Simulation summary

Task: estimate the GGA-PBEsol result for ε-Cu3Sn (Cmcm, No. 63).
Answer: formation energy -0.01 eV per atom
Measurements on Cu3Sn (ε) find a formation enthalpy of -30 kJ/mol, or -0.0777 eV/atom.

Task: estimate the HSEsol result for rock-salt SnTe (Fm-3m, No. 225) (remark: negative for an imaginary frequency, so the structure is unstable in this method).
Answer: TO phonon at Γ -41.7 cm⁻¹
When it is measured, the zone-centre TO phonon is 3.2 meV, or 25.8 cm⁻¹ (rock salt, 4 K).